Computed values

compound  space group  case  method  remark  result
Al₃InAs₄  P4̄3m  Sn at the In position (Sn_In), ordered alloy  HSE  a charge may not be stable; this method missed its lab check  lowest stable charge state -1 e
(001)-oriented polar orthorhombic Hf₀.₅Zr₀.₅O₂ (space group Pca2_1) between short-circuited (110)-oriented silver electrodes  -  N = 8 cation planes, ordered solid solution, fcc Ag coherently strained to the film, abrupt single-domain slab, P measured from cubic Fm-3m fluorite, interface the polarization points toward  r²SCAN+rVV10  not checked against measurements; the electrode is strained by up to 6.8%; an electrode reconstructed  density of atomic contacts across the interface between film-side O and electrode-side Ag 3.8 per nm²; closest O(film)···Ag(electrode) contact 2.36 Å; avg. contact length, film O to electrode Ag 2.40 Å; density of atomic contacts across the interface between film-side Zr and electrode-side Ag 13.9 per nm²; closest Zr(film)···Ag(electrode) contact 2.93 Å; avg. contact length, film Zr to electrode Ag 3.42 Å
gaseous BeMe  -  name: methylberyllium  binary-encounter-Bethe (BEB) theory on G0W0 levels//ωB97X-D3(BJ)  not checked against measurements  energy of the electron-impact ionisation cross-section maximum 60 eV
the reaction COH* → CO* + H* on Si/Ti-terminated C54-TiSi2(131) (axes a < b < c)  -  -  harmonic transition-state theory on optB88-vdW//rev-vdW-DF2  the same calculation in rev-vdW-DF2 missed its lab check on barriers  decadic logarithm of the forward rate coefficient in s⁻¹ at 200 °C 7.2; decadic logarithm of the forward rate coefficient in s⁻¹ at 300 °C 8.2; decadic logarithm of the forward rate coefficient in s⁻¹ at 400 °C 8.9; log10 of the site-normalized backward rate constant in s⁻¹ at unit coverages, 300 °C -0.8
In-Zn-O in the amorphous phase (In:Zn at. ratio 1:3)  -  Zn atom (neighbours O at 1.88, 1.90 and 1.93 Å; nearest metal Zn at 2.95 Å; 2.45 Å from the defect) at an O vacancy (charge +2; the missing O was bonded to 4 Zn; nearest metals Zn at 1.9 Å, Zn at 2.1 Å, Zn at 2.4 Å, Zn at 2.9 Å and Zn at 2.9 Å)  r²SCAN ΔSCF  not checked against measurements; a learned potential made the glass; without the cell's charged background, about 0.2 eV higher per unit of positive charge  XPS chemical shift ΔE_b of the Zn 2p level relative to its mean in the defect-free film 0.63 eV
gas-phase ligand exchange between TaI₅ and GeH₄ to form TaHI₄ and GeH₃I  -  -  transition-state theory with Eckart tunneling on ωB97M-V//ωB97X-D3(BJ)  not checked against measurements  common logarithm of the limiting high-pressure reaction probability per collision at 100 °C -14.2; common logarithm of the limiting high-pressure reaction probability per collision at 200 °C -12.1; common logarithm of the limiting high-pressure reaction probability per collision at 300 °C -10.7; common logarithm of the limiting high-pressure reaction probability per collision at 400 °C -9.7
Ti  P63/mmc  P migration by the interstitial mechanism  r²SCAN+rVV10 on rescaled r²SCAN geometries  not checked against measurements; reaching this path from the most stable site may cost more  E_m in the (001) plane (w/o ZPE) 0.74 eV; diffusion barrier in the (001) plane with r2SCAN zero-point correction 0.72 eV
amorphous InGaZnO_x (In/Ga/Zn molar ratio 2/1/3)  -  In atom (bonded to 5 O; 3.59 Å from the defect) at interstitial H (charge -1; as a hydroxyl; nearest metals Zn at 2.4 Å, Zn at 2.5 Å, Ga at 2.5 Å, In at 2.8 Å and Ga at 3.0 Å)  LAK on r²SCAN geometries  such values missed their lab check, which had only other elements; a learned potential made the glass; metals trap two of the electrons, and in HSE06 such forms are almost never as stable as charge +1; includes a lasting rearrangement of the glass  ¹¹⁵In C_Q 253 MHz
adsorbate-free Rh(111)  -  band of the bend of CH bonded to two C and Ru (mixed with the C-C stretch of CH bonded to two C and Ru; the 3rd highest in wavenumber of 6 such; 2 modes per cell) at the reacting site after the step RuCp2 → Ru(C5H5)* + C5H5*, 1.0 nm² per periodic cell  r²SCAN+rVV10  such values missed their lab check in r2SCAN+rVV10; the product may have lower forms  intensity-weighted average harmonic wavenumber 1066 1/cm
reaction ScCp3* → Sc(cyclo[CCHCHCHCH])Cp2* + H* on Al/Sc-terminated Al3Sc(111) precovered with 6.9 H per nm²  -  slab cell with a surface area of 2.03 nm²  harmonic transition-state theory on rev-vdW-DF2  this method missed its lab check on clean surfaces' barriers; the surface itself rearranges; the search may have missed a lower arrangement of the layer; any barrier to entering the layer is left out; only an estimate, as no saddle converged; may be too fast, as any rise to the separated fragments isn't counted  log10 of the probability of reaction per impinging gas molecule at 300 °C, provided the layer does not block it -1.0
gaseous VHEt3  -  name: triethylhydridovanadium  ωB97M-V without VV10//ωB97X-D3(BJ)  -  dipole moment 1.25 D
nitrogen substituting for silicon with added hydrogen close to the interface between Si₃N₄ and Si(001)  -  at a depth of 4.3 Å in the Si from interface 1  HSE  one site in one model; a metastable level; the passivant doesn't stay bonded at the defect; this method missed its lab check  Fermi energy relative to the Si VBM at which charge states +1 and 0 are equally stable 0.06 eV